Simulation summary

According to PET-OMat-S (machine-learned potential), rhombohedral HgCdSeTe (R3m, rhombohedral) has a formation energy from the elements of -0.33 eV per atom.

According to DFT (PBEsol), Mn4Ni3Al (Immm) (remark: doubtful) has a formation energy from the elements of -0.19 eV per atom.

At the DFT (PBEsol) level, tetragonal NbW2Co4 (I4mm, tetragonal) shows a formation energy from the elements of 0.17 eV per atom.

According to MACE-MPA-0 (machine-learned potential), Ca2Ir3As4 (P4mm) has a formation energy from the elements of -0.60 eV per atom.

At the HSE06 hybrid DFT level, SbAl2NAs2 (Imm2) (remark: doubtful: it includes the strain energy of another functional's geometry) shows a formation energy from the elements of -0.12 eV per atom.

According to r2SCAN meta-GGA, CsAgAu2Se2 (C2/c) has a formation energy from the elements of -0.55 eV per atom.

At the r2SCAN+rVV10 level, tetragonal YPt2Ge2 (P4/nmm, tetragonal) shows a formation energy from the elements of -0.94 eV per atom.

According to MS2, cubic Cs2KVI6 (Fm-3m, cubic) (remark: doubtful: it includes the strain energy of another functional's geometry) has a formation energy from the elements of -1.29 eV per atom.

At the MACE-MPA-0 (machine-learned potential) level, HfInS2 (R-3m) shows a formation energy from the elements of -1.14 eV per atom.

At the LAK level, cubic SrIn5O8 (F-43m, cubic) (remark: doubtful: it includes the strain energy of another functional's geometry) shows a formation energy from the elements of -2.08 eV per atom.

According to DFT-LDA, hexagonal Fe3SnSe2 (P63/mmc, hexagonal) has a formation energy from the elements of 0.00 eV per atom.

According to r2SCAN meta-GGA, cubic Re7Fe (Fm-3m, cubic) (remark: doubtful) has a formation energy from the elements of 0.11 eV per atom.

At the vdW-DF-C09 level, K2CuAuI6 (I4/mmm) shows a formation energy from the elements of -1.02 eV per atom.

According to SCAN, Sr4Zr3O10 (I4/mmm) (remark: doubtful: it includes the strain energy of another functional's geometry) has a formation energy from the elements of -3.57 eV per atom.

At the MACE-MPA-0 (machine-learned potential) level, Mo2CrTiN4 (P-3m1) shows a formation energy from the elements of -0.72 eV per atom.

According to MACE-MPA-0 (machine-learned potential), FeSe (P63/mmc) has a formation energy from the elements of -0.08 eV per atom. In experiments on it, the formation enthalpy is -75 kJ/mol (NiAs type, 298 K).